First-principles data

crystal & system & functional & remark & result \\
\hline
bare Si(100), with buckled dimers (p(2×2)) & surface Si atom (bonded to 3 Si; 0.7 Å below the surface's top heavy atom; one of 4 alike) & r2SCAN ΔSCF on r2SCAN+rVV10 geometries & - & initial-state part of the Si 2p3/2 shift (relative to the substrate's own line) 0.54 eV \\
protonolysis reaction MoCl$_{4}$ + HN(CH$_{3}$)$_{2}$ → Mo(N(CH$_{3}$)$_{2}$)Cl$_{3}$ + HCl in the gas phase & - & ωB97M-V//ωB97X-D3(BJ) & this method missed its lab check on activation energies & activation enthalpy at 298 K (from separated reactants, triplet path) 27.0 kJ/mol \\
gas-phase dissociative electron attachment e⁻ + Fe(C4H6) → Fe⁻ + 1,3-C4H6 & ligand: butadiene & B2GP-PLYP-D3(BJ)//ωB97X-D3(BJ) & not checked against measurements & thermochemical threshold energy at 0 K 0.57 eV \\
Ru(0001) with an adatom & reaction Ru* + Hacac(g) → Ru(acac)(g) + 0.5 H2(g) at the added Ru atom (originally bonded to 3 Ru), in-plane supercell area: 1.57 nm2 & rev-vdW-DF2//r2SCAN+rVV10 & not checked against measurements; another spin state is close in energy; its electronic state is in doubt & overall reaction energy per atom removed 3.51 eV \\